First-principles data

Q: What does r²SCAN+rVV10 give for the reaction O-H* + Hf(NEtMe)4 → O-Hf(NEtMe)3* + HNEtMe (Hf(NEtMe)4 = tetrakis(ethylmethylamido)hafnium) at a full inhibitor layer of aniline (bound by aniline + OH* → C6H6N* + H2O; 4.2 per nm²), less one molecule per cell, on amorphous HfO2 with 6.7 OH per nm² (1.19 nm² cell) (remark: a surface atom is drawn up, over an unknown barrier; an unconfirmed saddle; one patch of a glass that a learned potential made)?
A: The d(H–N) of the reacting pair at the TS is 1.20 Å, the d(Hf–O) of the reacting pair at the TS is 3.62 Å, the d(O–H) of the reacting pair at the TS is 1.32 Å and the d(Hf–N) of the reacting pair at the TS is 2.20 Å.